Simulation summary

Compound, System, Theory, Remark, Result
short-circuited W(110)/Pca2_1-Hf0.5Zr0.5O2(001)/W(110) heterostructure, "8 cation planes thick, ordered alloy, bcc W strained to fit the film, single domain, polarization counted from cubic fluorite, with Ga in place of all the outermost cations and 1/2 O removed for each outermost cation at its top interface, polarized toward the top interface, at the interface that the polarization points away from", r2SCAN+rVV10, not checked against measurements; an interface reacted, area-normalised count of contacts from film oxygen to electrode tungsten 18.9 per nm²; minimum distance between O in the film and W in the electrode 2.07 Å; ⟨d⟩ of O(film)–W(electrode) contacts 2.18 Å; area-normalised count of contacts from film zirconium to electrode tungsten 13.9 per nm²; minimum distance between Zr in the film and W in the electrode 2.94 Å; ⟨d⟩ of Zr(film)–W(electrode) contacts 3.41 Å
short-circuited W(110)/Pca2_1-HfO2(001)/W(110) heterostructure, "8 cation planes thick, bcc W strained to fit the film, abrupt single-domain model, polarization counted from cubic fluorite, with 1/2 O removed and 1/2 N added for each outermost cation at its top interface, polarized toward the top interface, at the interface that the polarization points away from", r2SCAN+rVV10, not checked against measurements, area-normalised count of contacts from film oxygen to electrode tungsten 19.1 per nm²; minimum distance between O in the film and W in the electrode 2.06 Å; ⟨d⟩ of O(film)–W(electrode) contacts 2.19 Å; area-normalised count of contacts from film hafnium to electrode tungsten 29.3 per nm²; minimum distance between Hf in the film and W in the electrode 2.93 Å; ⟨d⟩ of Hf(film)–W(electrode) contacts 3.44 Å